At the LDA level, CdAg (space group Pm-3m) (on the lattice of MgAg) shows a N(E) within ~0.2 eV of EF of 0.238 states/eV per atom.

At the GGA-PBEsol level, orthorhombic AgGaOS (space group Pmm2) (-3.6% (010) biaxial strain) shows a N(E) within ~0.2 eV of EF of 0.133 states/eV per atom, a strain energy of 22.76 meV/atom and a mean in-plane normal stress in the tension-positive convention of -5.855 GPa.

According to LDA, orthorhombic Re3B (space group Cmcm) (pressure: 20 GPa) has a N(E) within ~0.2 eV of EF of 0.534 states/eV per atom.

According to PBE+D3(BJ), monoclinic SbGaSe2Te (space group Cm) (-1.5% (100) biaxial strain) has a N(E) within ~0.2 eV of EF of 0.337 states/eV per atom, a strain energy of 2.902 meV/atom and a mean in-plane normal stress in the tension-positive convention of -1.191 GPa.

According to GGA-PBE, CaScFe4 (space group F-43m) has a N(E) within ~0.2 eV of EF of 0.864 states/eV per atom, a spin polarization ratio near the Fermi energy of -21.75 % and a maximum local spin moment of 1.656 μ_B.

According to LDA (VWN), TaZr2W4Al (space group P4/mmm) (on the lattice of TaNb2W4Al) has a N(E) within ~0.2 eV of EF of 0.997 states/eV per atom.

At the GGA-PBEsol level, η-Cu2In (space group P63/mmc) shows a N(E) within ~0.2 eV of EF of 0.214 states/eV per atom.

At the GGA-PBE level, hexagonal AlSn (space group P-6m2) (-3% uniaxial deformation along [0001]) shows a N(E) within ~0.2 eV of EF of 0.379 states/eV per atom and an applied uniaxial stress (σ > 0 for tension) of -3.032 GPa.

At the GGA-PBE level, orthorhombic InAlAsSb (space group Pmm2) (in the unit cell of InAlPSb) shows a N(E) within ~0.2 eV of EF of 0.374 states/eV per atom.

At the GGA-PBE level, cubic Co3Au (space group Pm-3m) (+3% uniaxial deformation along [111]) shows a N(E) within ~0.2 eV of EF of 1.019 states/eV per atom, an avg. Fermi velocity vF of 3.377 10⁵ m/s, a spin polarization ratio near the Fermi energy of -73.30 % and a maximum local spin moment of 1.767 μ_B.

According to GGA-PBE, orthorhombic TiMoIrAg (space group Pmm2) has a N(E) within ~0.2 eV of EF of 0.936 states/eV per atom and an avg. Fermi velocity vF of 2.856 10⁵ m/s.

At the GGA-PBEsol level, orthorhombic Li2Ag2Sn2Sb3As (space group Fmm2) shows a N(E) within ~0.2 eV of EF of 0.179 states/eV per atom.

According to GGA-PBEsol, PdNiSi2 (space group P21) (-2.25% uniaxial strain along [001]) has a N(E) within ~0.2 eV of EF of 0.319 states/eV per atom and a strain energy of 1.509 meV/atom.

At the LDA (VWN) level, trigonal Hg2F (space group P-3m1) (in the unit cell of Ag2F) shows a N(E) within ~0.2 eV of EF of 0.270 states/eV per atom and an avg. Fermi velocity vF of 7.622 10⁵ m/s.

At the LDA level, tetragonal Cd3S2Se (space group I4/mmm) (remark: doubtful) shows a N(E) within ~0.2 eV of EF of 0.133 states/eV per atom.

At the GGA-PBE level, LiLaSnP2 (space group Pmmm) (on the lattice of LiLaPbP2) shows a N(E) within ~0.2 eV of EF of 0.308 states/eV per atom.

At the r²SCAN level, TiCrCSi (space group R3m) shows a N(E) within ~0.2 eV of EF of 0.914 states/eV per atom and an avg. Fermi velocity vF of 2.380 10⁵ m/s.

At the r²SCAN level, LuCuSn (space group P63mc) (-1.6% biaxial strain in the (10-10) plane) shows a N(E) within ~0.2 eV of EF of 0.132 states/eV per atom, a strain energy of 6.391 meV/atom and a mean in-plane normal stress in the tension-positive convention of -2.826 GPa.

According to GGA-PBE, PbLaAl2O6 (space group R32) has a N(E) within ~0.2 eV of EF of 0.248 states/eV per atom.

Experiment gives Ru (P63/mmc) a Young's modulus of 430 GPa. Experiment gives Ru (hcp, P63/mmc) a shear modulus of 173 GPa (298 K, annealed). According to optB86b-vdW, fcc ruthenium metal has a N(E) within ~0.2 eV of EF of 1.080 states/eV per atom, an avg. Fermi velocity vF of 6.827 10⁵ m/s, a shear modulus (VRH average) of 189.3 GPa, a Young's modulus (Voigt–Reuss–Hill average) of 476.3 GPa, an elastic constant C11 of 494.4 GPa and an elastic constant C12 of 244.4 GPa.

At the PW91 level, tetragonal CrTiCN (space group P4/mmm) (-3% uniaxial deformation along [100]) (remark: not the ground state) shows a N(E) within ~0.2 eV of EF of 0.621 states/eV per atom, an avg. Fermi velocity vF of 3.264 10⁵ m/s, a spin polarization ratio near the Fermi energy of 46.59 % and a maximum local spin moment of 1.768 μ_B.

At the SCAN level, hexagonal ZrMoTe4 (space group P-6m2) (+4.5% (0001) biaxial strain) (remark: doubtful) shows a N(E) within ~0.2 eV of EF of 0.263 states/eV per atom.

According to r²SCAN, monoclinic PbTe3S (space group Cm) (remark: doubtful) has a N(E) within ~0.2 eV of EF of 0.193 states/eV per atom.

According to LDA (VWN), hexagonal WPCl (space group P-6m2) (pressure: 2 GPa) has a N(E) within ~0.2 eV of EF of 0.638 states/eV per atom.